DFT results

Ti$_{4}$Ru$_{5}$Si [No. 123], neutral vacancy on the ruthenium sublattice (site 1 of 3), 40-atom cell / r2SCAN+SOC / density of states within about 0.4 eV of the Fermi energy 0.297 states/eV per atom
Ti$_{5}$NbCo$_{6}$ [No. 12] / r2SCAN / density of states within about 0.4 eV of the Fermi energy 0.816 states/eV per atom
Ca$_{3}$Co$_{4}$Si$_{4}$ [No. 121], substitutional antimony on the silicon site, 1 in 12 / HSE06 / density of states within about 0.4 eV of the Fermi energy 0.398 states/eV per atom
Ag$_{2}$In$_{9}$Pb [No. 8], close pair / r2SCAN / density of states within about 0.4 eV of the Fermi energy 0.416 states/eV per atom
Sc$_{9}$In$_{3}$N$_{2}$ [No. 164], substitutional bismuth on the indium site (site 2 of 2), 1 in 6 / LDA / density of states within about 0.4 eV of the Fermi energy 0.855 states/eV per atom
HfTiN$_{2}$ [No. 166], substitutional carbon on the nitrogen site, 1 in 14 / HSE06 / density of states within about 0.4 eV of the Fermi energy 0.302 states/eV per atom
Sr2PdNiAs4 [Pm], Ag substituting for Pd, 1 in 4 / BLYP (remark: doubtful: the average over energy may be far from the value at the Fermi level itself, and can even change the other way) / density of states within about 0.4 eV of the Fermi energy 0.417 states/eV per atom
Mn3Si [Fm-3m], Na substituting for Si, 1 in 8 / r2SCAN / density of states within about 0.4 eV of the Fermi energy 0.660 states/eV per atom / spin polarization near the Fermi level -27.36 % / net magnetic moment of the simulation cell (spin only) 70.73 μB / largest local spin magnetic moment μ$_{spin}$ 3.358 μB
V$_{7}$Sn [No. 139] / HSE06 / density of states within about 0.4 eV of the Fermi energy 0.758 states/eV per atom
AuIn$_{2}$ [No. 157], substitutional platinum on the gold site (site 1 of 2), 1 in 9 / r2SCAN / density of states within about 0.4 eV of the Fermi energy 0.406 states/eV per atom
MgNbFeNi [No. 216] / r2SCAN / density of states within about 0.4 eV of the Fermi energy 0.783 states/eV per atom
Pt$_{2}$Te$_{3}$ [No. 167], substitutional lead on the platinum site, 1 in 12 / PBEsol / density of states within about 0.4 eV of the Fermi energy 0.514 states/eV per atom
Sr$_{2}$MgPd$_{4}$Si$_{3}$ [No. 115], substitutional lead on the silicon site (4-fold site), 1 in 12 / PBEsol / density of states within about 0.4 eV of the Fermi energy 0.512 states/eV per atom
NbSn$_{3}$S$_{8}$ [No. 12] / r2SCAN+D3(BJ) / density of states within about 0.4 eV of the Fermi energy 0.206 states/eV per atom
Hf$_{2}$In$_{5}$ [No. 127] / r2SCAN / density of states within about 0.4 eV of the Fermi energy 0.479 states/eV per atom
Ti4MnIr [P4/mmm], Co substituting for Ir, 1 in 4 / r2SCAN / density of states within about 0.4 eV of the Fermi energy 1.050 states/eV per atom / spin polarization near the Fermi level -24.15 % / net magnetic moment of the simulation cell (spin only) 5.829 μB / largest local spin magnetic moment μ$_{spin}$ 1.585 μB
Au$_{4}$GeBi$_{2}$ [No. 11] / WC / density of states within about 0.4 eV of the Fermi energy 0.390 states/eV per atom
Rb2NaMgF6 [Fm-3m], Sc substituting for Mg, 1 in 4 / v2-sregTM / density of states within about 0.4 eV of the Fermi energy 1.265 states/eV per atom
Co$_{2}$NiCu$_{3}$Al$_{6}$ [No. 1], substitutional magnesium on the copper site (site 2 of 3), 1 in 9 / r2SCAN / density of states within about 0.4 eV of the Fermi energy 0.290 states/eV per atom / spin polarization near the Fermi level -10.74 % / largest local spin magnetic moment μ$_{spin}$ 0.860 μB
La4AsTe7 [P-4m2], neutral Te vacancy (site 3 of 5), 24-atom cell / HSE06 (remark: doubtful) / density of states within about 0.4 eV of the Fermi energy 0.129 states/eV per atom
Ta3Si2 [P4/mbm], neutral H interstitial, 30-atom cell / vdW-DF3-opt2 / density of states within about 0.4 eV of the Fermi energy 0.526 states/eV per atom
TaTi$_{5}$O$_{12}$ [No. 12], substitutional nitrogen on the oxygen site (site 2 of 5), 1 in 24 / HSE06 / density of states within about 0.4 eV of the Fermi energy 0.313 states/eV per atom
Sc$_{3}$NbPd$_{12}$ [No. 123], neutral antisite palladium on the scandium sublattice (site 1 of 2), 32-atom cell / SOGGA11 / density of states within about 0.4 eV of the Fermi energy 0.566 states/eV per atom
CrZn$_{6}$ [No. 139], substitutional gold on the zinc site (site 1 of 2), 1 in 24 / r2SCAN / density of states within about 0.4 eV of the Fermi energy 0.352 states/eV per atom / spin polarization near the Fermi level -2.02 % / net magnetic moment of the simulation cell (spin only) 0.544 μB / largest local spin magnetic moment μ$_{spin}$ 3.116 μB